Computed values

| crystal | case | method | remark | result |
|---|---|---|---|---|
| bare monoclinic-phase ZrO2 (-111) substrate | O atom (bonded to C, and to Zr of the surface) of intact adsorbed EtCOOH, areal coverage of 0.75 per square nanometer | r2SCAN ΔSCF on r2SCAN+rVV10 geometries | not checked against measurements; at best metastable, as a reacted form is lower; a bond of the surface opens | core-level O 1s binding-energy shift relative to O bonded to C in gaseous EtCOOH -1.89 eV; initial-state part of the O 1s shift (relative to O bonded to C in gaseous EtCOOH) 0.13 eV; final-state (screening) part of the O 1s shift (relative to O bonded to C in gaseous EtCOOH) -2.02 eV |
| amorphous indium-zinc oxide (1:3 In:Zn) | Zn atom (bonded to 4 O; 3.69 Å from the defect) at interstitial H (charge +1; as a hydroxyl; nearest metals Zn at 2.4 Å, Zn at 2.4 Å, Zn at 2.6 Å, In at 2.6 Å and In at 2.9 Å) | DFT-r2SCAN | not checked against measurements; a learned potential made the glass; without the cell's charged background, about 0.2 eV higher per unit of positive charge; with the core hole its sign may differ | Zn 1s BE shift (initial state only) vs. mean Zn BE of the defect-free film -0.20 eV; initial-state Zn 1s core-level binding energy shift relative to the same atom in the defect-free structure 0.00 eV |
| C substituting for O together with added H near the amorphous SiO2/amorphous InGaZnO4 interface (structural model 2) | depth in a-InGaZnO4 = 3.7 Å, relative to interface 1 | DFT-r2SCAN | one site in one model; shallow levels aren't counted; the passivant doesn't stay bonded at the defect; includes a wider rearrangement of the stack; its depth differs with its charge | thermodynamically stable charge state for all Fermi levels in the gap of amorphous InGaZnO4 7 e |
| cubic diamond (carbon) | substitutional Se dopant, in the q = +2 charge state | HSE06 (partly with r2SCAN force constants) + T-matrix | not checked against measurements; from a small supercell, whose images affect the defect strongly | lowest resonance frequency in phonon scattering from the phase shifts, including broad resonances 9.2 THz |
| an O vacancy with added 2 H near the interface of amorphous HfO2 on amorphous SiO2 | 1.5 Å into the amorphous SiO2 from interface 1 | DFT-HSE06 | one site in one model; includes a wider rearrangement of the stack; not checked against measurements | binding energy of 2 H atoms relative to separate interstitials 4.0 Å into amorphous SiO2 (positive if bound), Fermi level at the amorphous HfO2 conduction-band edge -0.43 eV |
| amorphous In-Zn oxide (In:Zn = 5:1) | Zn atom (bonded to 4 O; 3.72 Å from the defect) at an O vacancy holding one H (charge +1; as H on metal; the missing O was bonded to 4 In; nearest metals In at 2.0 Å, In at 2.3 Å, In at 2.5 Å, In at 2.9 Å and Zn at 3.4 Å) | DFT-r2SCAN | such values missed their lab check; a learned potential made the glass | nuclear quadrupole coupling constant C_Q of ⁶⁷Zn -22.3 MHz; asymmetry η_Q of the quadrupole coupling tensor 0.59 |
| otherwise clean (10-10) surface of GaN subjected to +1.5% strain in the surface plane | reaction NH3(g) + CH3* → NH2* + CH4(g) (exchange with a surface group; the molecule's H atom bonds to the surface group's C atom, and the rest of the molecule stays on the surface) at a surface Ga atom, H on an adjacent N, 1.35 nm² surface cell | ωB97M-V//r2SCAN+rVV10 | not checked against measurements | activation barrier from the adsorbed state 1.76 eV; relative energy of the transition state (zero = separated reactants) 0.14 eV; reverse barrier from the adsorbed products 0.39 eV |
| reaction MoH(cyclo[CCHCHCHCH])(CO)3* → MoH(CO)3* + cyclo[CCHCHCHCH]* on Mo(110) | - | harmonic transition-state theory on rev-vdW-DF2 | this method missed its lab check on barriers; an adsorbate's ring lies on the surface, and has nearly left its metal; the barrier may be far too high, as the path may not begin at the reactant's lowest pose | log₁₀ of the forward rate constant k_f (s⁻¹) at 200 °C 5.4; log₁₀ of the forward rate constant k_f (s⁻¹) at 300 °C 6.7; log₁₀ of the forward rate constant k_f (s⁻¹) at 400 °C 7.7 |
| the intermediate in the aqueous cleavage of the Si-O bond of Si(CH2OH)(OH)2-OSiH3 (a cluster model of a low-k film or a silane's monolayer) by OH⁻ | 3 further explicit waters, etchant at 1 mol/L, associative path; at this point: adduct | B3LYP-D4/C-PCM | - | r(Si–O_leaving) 1.774 angstrom |
| breaking of the Y-O bond in a cluster model of Y2O3, Y(OH)F(H2O)-OY(OH)2(H2O), on reaction with F⁻ in the aqueous phase | 3 additional explicit H₂O, etchant at 1 mol L⁻¹, path starting with binding of the new group at the metal center | PBE0-D3(BJ)/SMD//B3LYP-D4 | this method missed its lab check; includes the metal's uptake of water; the metal may hold too few waters; forms with a further bridge, which can be much lower, were left out | relative Gibbs energy of the pre-reactive complex (25 °C, separated reactants as zero) -45.1 kJ/mol; first transition-state free energy referenced to the reactants at infinite separation (yttrium–fluorine bond formation, 25 °C) -18.5 kJ/mol |
| cubic boron nitride | interstitial C atom, net charge: -1, unpaired electrons: 1, free-carrier scattering omitted | r2SCAN + T-matrix and Boltzmann transport | this method missed its lab check on dopants that give free carriers; the defect's scattering is probably a little low; leaves out scattering by the defect's spin or reorientation | phononic thermal conductivity at 300 K with 1 × 10¹⁷ defects per cubic centimeter 813 W/m-K; lattice thermal conductivity (LTC) with 1 × 10^18 defects/cm^3 at T = 300 K 796 W/m-K; κ_ph (T = 300 K, n_def = 1 × 10¹⁹ cm⁻³) 681 W/m-K; lattice heat conductivity for 1 × 10²⁰ defects per cubic centimetre at 300 K 386 W/m-K; lattice part of the thermal conductivity at 300 K with 1 × 10²¹ defects per cm³ 155 W/m-K |
| reaction Sc(Me-amd)Cp2* → ScCp2* + Me-amd* on Al/Sc-terminated Al3Sc(111) precovered with 2.5 CH3CH(CH2)CH3 per nm² | 2.03 nm² cell, Me-amd: N,N'-dimethylacetamidinate | harmonic transition-state theory on RPBE//rev-vdW-DF2 | the barrier may be far too high, as the path may not begin at the reactant's lowest pose; may be too fast, as any rise to the separated fragments isn't counted; the reactant is unbound in this method, so this means little | log₁₀ of the forward rate constant k_f (s⁻¹) at 200 °C -28.5; log₁₀ of the forward rate constant k_f (s⁻¹) at 300 °C -21.7; log₁₀ of the forward rate constant k_f (s⁻¹) at 400 °C -17.0 |